LiTlBr2 (space group P4/mmm) / GGA-PBE / CBM effective mass 0.37 mₑ
Te3MoO12 (space group R-3), biaxially strained by +0.5% in the (0001) plane / optB88-vdW / CBM effective mass 0.58 mₑ
ScAlN2 (space group R-3m) / GGA-PBE / CBM effective mass 0.37 mₑ
Pb2ZrHfO6 (space group Fm-3m) / r²SCAN / CBM effective mass 0.29 mₑ
ScBi2GaO6 (space group R3), in the ScBi2AlO6 lattice / GGA-PBE / CBM effective mass 0.64 mₑ
Sc2InBN4 (space group R-3m) / GGA-PBE / CBM effective mass 0.60 mₑ
Mg2Pb (space group Fm-3m) / r²SCAN (remark: doubtful: the gap is so narrow that the bands may be inverted) / CBM effective mass 0.22 mₑ; vs experiment: electron mass = 0.04 m_e
Cd5S3Se2 (space group R3m), under an applied pressure of 2 GPa / vdW-DF2 / CBM effective mass 0.06 mₑ